Calculated properties

| Compound | Symmetry | System | Functional | Remark | Result |
|---|---|---|---|---|---|
| adlayer of dmap on Al/Cu-terminated θ-CuAl2(101) | - | 1.41 nm² cell, dmap: 1-dimethylamino-2-propoxide | rev-vdW-DF2 | not checked against measurements | mean formation energy per adsorbate (0.7 per nm², against CH4(g), H2O(g), NH3(g) and H2(g)) 2.43 eV; mean formation energy per adsorbate (1.4 per nm², against CH4(g), H2O(g), NH3(g) and H2(g)) 2.69 eV; mean formation energy per adsorbate (2.1 per nm², against CH4(g), H2O(g), NH3(g) and H2(g)) 2.84 eV; mean formation energy per adsorbate (4.3 per nm², against CH4(g), H2O(g), NH3(g) and H2(g)) 3.27 eV |
| thermal ALD of CoSi2 on Si-terminated CoSi2(111) from Co(tmeda)Cl2, then SiH4, then H2 | - | doses: 10 Pa for 2 s then 100 Pa for 10 s then 100 Pa for 10 s, with 5 s purges, tmeda: tetramethylethylenediamine | a mean-field microkinetic model on RPBE//rev-vdW-DF2 (worse than guessing on published processes) | this model missed its lab check; growth from the precursor alone may be false; the precursor already loosens a ligand as it lands; the model has no sink for the precursor's carbon, so any that stays limits growth; some by-products' volatility is assumed; saturation is unsure, as dense layers rebuild the surface | lowest temperature of the ALD window (scanned from 50 to 400 °C) 200 °C |
| SiH3CH3 adsorbed on Si-terminated C54-TiSi2(111) precovered with 3.9 (Cp) per nm² | - | periodic surface cell of 1.82 square nanometres | RPBE//rev-vdW-DF2 | the same calculation in rev-vdW-DF2 missed its lab check on clean surfaces; the layer has a lower arrangement that the search missed | adsorption energy (negative if bound) 0.16 eV |
| gas-phase ion-pair formation e⁻ + PMe2(NEt2) → PMe(NEt2)⁺ + CH3⁻ + e⁻ | - | - | CCSD(T)//ωB97X-D3(BJ) | not checked against measurements | thermochemical threshold energy at 0 K 8.87 eV |
| bare θ-TaN(0001), ending in Ta | - | ordered monolayer of the carboxylic acid C7H6O2 (R-COOH → RCOO* + ½ H2, R = phenyl), 4.48 molecules per nm², 2 per cell | BEEF-vdW on rev-vdW-DF2 geometries | not checked against measurements; the uncoated surface has a lower, rebuilt form; a carboxylate has bent over, and binds through its carbon too; a packing with broken molecules is lower, so the layer may not last | reaction energy per molecule (from the uncoated surface and the gas, negative if favourable) -2.72 eV |
| Ni3 Si1 | Pm-3m, no. 221 | lanthanum on the silicon site (La_Si) | r²SCAN | - | Bader charge of La 0.96 e; magnetic moment of La 0 μB; relaxation volume 16.8 Å³; shortest La-Ni distance 2.62 Å |
| OH-terminated amorphous Al2O3 (7.2 OH nm⁻²) | - | N atom (bonded to 2 C and Ta; one of 3 alike) of intact adsorbed Ta(NtBu)(NEt2)3, at a coverage of 0.45/nm² | r2SCAN ΔSCF on r2SCAN+rVV10 geometries | its lab check passed, but had no case like this; one small patch, and a learned potential made the glass; the surface is metastable, as it has a lower form; at best metastable, as a reacted form is lower | core-level N 1s binding energy (from the vacuum level of the adsorbate-free surface, calibrated to one measured line) 402.17 eV |
| pristine m-HfO2(001) | - | ordered monolayer of the alcohol C10H5F17O (R-OH → RO* + H*, R = 1H,1H,2H,2H-perfluorodecyl, H* on a surface anion) | rev-vdW-DF2 | this kind of calculation missed its lab check; at one density or more, the reference surface relaxed to a lower form | packing density with the lowest energy per molecule (out of 1.9, 2.53 and 3.79) 1.90 molecules/nm² |
| Al atom dissolved interstitially in amorphous HfAl2O5 | - | total charge +3, sample mean over the set of cells | RPA on r2SCAN's orbitals | not checked against measurements; a learned potential made the glass; a saddle is unconfirmed; may be too low, as a lower state was found; a lower path may be missing; the glass settles at the lowest site, which raises the barrier; from 1 of 2 cells | change from r2SCAN in the barrier to migrate 10 Å from its lowest site -0.05 eV |
| short-circuited Pt(110)/ZrO2(001)/Pt(110) capacitor with a monoclinic (P21/c) film | - | thickness 8 cation planes, lattice fixed to that of the polar phase, twofold (a) axis along the long axis of the polar phase, fcc Pt electrodes matched to the film, abrupt single-domain | RPBE on r2SCAN+rVV10 geometries | not checked against measurements; the electrode is strained by up to 5.3%; an electrode reconstructed; an electrode reconstructed in the reference capacitor | energy relative to the same capacitor with a polar film -86 meV per formula unit; part of the energy relative to the polar capacitor that comes from the two interfaces and the field -0.14 J/m² |
| cubic Dy2O3 | - | palladium at an interstitial site (Pd_i) | HSE06 | a further charge may be stable; a lower state may be missing; this method missed its lab check | highest stable charge 4 e; lowest stable charge -2 e |
| Mg1 O1 | Fm-3m, no. 225 | scandium–vacancy defect pair (Sc_Mg–V_Mg), charge 0, spin 1/2, about Cs symmetry, nucleus: Mg with 6 O at 2.01 to 2.22 Å, 2.22 Å from the atom with the most spin | PBEsol on HSE06 geometries | HSE06, which gave the structure, may spread the hole too far; the isotropic part lacks core polarization | isotropic ²⁵Mg hyperfine coupling a 2.70 MHz; axial ²⁵Mg hyperfine coupling b (A∥ = a + 2b) -0.50 MHz |
| (Mg, Si) co-doped layered hexagonal Al0.67Sc0.33N with 4.17% Mg and 4.17% Si on the cation sites, layers held flat | - | unstressed, disorder represented by a single Al28Sc16Si2Mg2N48 quasirandom cell | r²SCAN | not checked against measurements | lattice constant a 3.443 Å; lattice constant c 4.273 Å |
| decomposition of adsorbed CHCHCHCHCCH to adsorbed CHCHCH and adsorbed CHCCH on Hf/N-terminated HfN(100) | - | - | harmonic transition-state theory on RPBE//rev-vdW-DF2 | - | log10 of the forward rate constant in s⁻¹ (200 °C) 0.3; log10 of the forward rate constant in s⁻¹ (300 °C) 2.7; log10 of the forward rate constant in s⁻¹ (400 °C) 4.3; log10 of the backward rate constant in s⁻¹ (300 °C, per site at unit coverages) 3.6 |
| a-InGaZnO (In:Ga:Zn = 1:2:1) | - | O atom (bonded to 1 In, 1 Ga and 1 Zn at 1.85 to 2.21 Å), defect-free, melt-quenched sample 7 | r2SCAN with semicore states | such values missed their lab check; a learned potential made the glass | quadrupole coupling C_Q of ¹⁷O 5.18 MHz |
| amorphous In-Ga oxide (In:Ga = 1:1) | - | In atom (bonded to 5 O; 3.54 Å from the defect) at interstitial H (charge +1; as a hydroxyl; nearest metals Ga at 2.4 Å, Ga at 2.5 Å, Ga at 2.5 Å, Ga at 2.6 Å and In at 3.2 Å) | HSE06 on r2SCAN geometries | such values missed their lab check, which had only other elements; a learned potential made the glass | quadrupole coupling C_Q of ¹¹⁵In 247 MHz |
| Ti(0001) (clean surface) | - | ordered monolayer of the carboxylic acid C13H26O2 (R-COOH → RCOO* + ½ H2, R = dodecyl), Γ = 4.49 molecules nm⁻², 1/cell | r2SCAN+rVV10 on rev-vdW-DF2 geometries | not checked against measurements; r2SCAN+rVV10's magnetism here may be an artefact; a carboxylate has bent over, and binds through its carbon too; without spin, though the layer may be magnetic | reaction energy per molecule (from the uncoated surface and the gas, negative if favourable) -6.33 eV |
| a-SiO2 (4.1 OH/nm²) | - | band of the C-C stretch of CH3 bonded to C (mixed with the N-C stretch of CH2 bonded to C and N; the lower in wavenumber of 2 such; one mode per cell) at the reacting site before the step O-H* + (O)2Hf(NEtMe)2* → (O)3Hf(NEtMe)* + HNEtMe (earlier: Hf(NEtMe)4 binds at O-H and loses NEtMe as HNEtMe, then the grafted group loses NEtMe as HNEtMe to another O-H), slab model with a cell area of 1.5 nm² | rev-vdW-DF2 | such values missed their lab check in r2SCAN+rVV10; one small patch, and a learned potential made the glass | harmonic wavenumber 874 cm-1 |
| aqueous half-reaction [VF5(H2O)] + e⁻ ⇌ [VF5(H2O)]⁻ | - | - | PBE0-D3(BJ)/SMD//B3LYP-D4 with no outer waters and a literature proton hydration energy | the same calculation in ωB97M-V/SMD missed its lab check; the method's mean absolute error on like measurements is 0.38 V | standard reduction potential vs SHE 2.20 V |
| NH2NH adsorbed on Mo(110) precovered with 1.1 PhMe per nm² | - | periodic surface cell of 1.75 square nanometres | r2SCAN+rVV10//rev-vdW-DF2 | the same calculation in rev-vdW-DF2 missed its lab check on clean surfaces; the clean surface's cell may differ in width | change in adsorption energy from the clean surface (positive if weaker) 0.15 eV |
| a-Al2O3 on a-InGa3Zn2O8 | - | Zn atom (bonded to 4 O at 1.89 to 2.02 Å; 2.6 Å from the defect's centre; 5.6 Å into the amorphous InGa3Zn2O8 from the interface) at an O vacancy (charge +2; 6.5 Å into the amorphous InGa3Zn2O8 from the interface) in a stack | PBEsol ΔSCF on HSE06 geometries | atoms' shifts narrowly missed their lab check; one small model of the interface; includes a wider rearrangement of the stack; atoms move off their sites | core-level Zn 2p binding-energy shift (relative to the same atom without the defect) 0.72 eV; initial-state part of the Zn 2p shift (relative to the same atom without the defect) 0.89 eV; final-state (screening) part of the Zn 2p shift (relative to the same atom without the defect) -0.17 eV |
| ordered Hf0.5Zr0.5O2 | Pc, no. 7 | magnesium–strontium defect pair (Mg_Hf–Sr_Hf), polar orthorhombic phase, Hf and Zr in alternate (001) planes, charge -1, spin 1/2, about C1 symmetry, nucleus: Sr with 7 O at 2.32 to 2.49 Å, part of the defect, 3.2 Å from the atom with the most spin | HSE06 | this charge is never the stable one; the sign means little, as η is near 1 | quadrupole coupling eQVzz/h of ⁸⁷Sr -61.2 MHz; field-gradient asymmetry η 0.96 |
| CH2OH adsorbed on Al/Cu-terminated η2-CuAl(001) (axes b < c < a) | - | - | optB88-vdW//rev-vdW-DF2 | the same calculation in rev-vdW-DF2 missed its lab check | formation energy (against CH4(g), H2O(g) and H2(g)) 0.22 eV |
| Mg atom dissolved interstitially in amorphous Ti38B25N37 | - | starting positions at the largest voids, after relaxation, mean over sites | PBEsol on r2SCAN geometries | not checked against measurements; a learned potential made the glass | solution energy (against bulk Mg) -0.47 eV |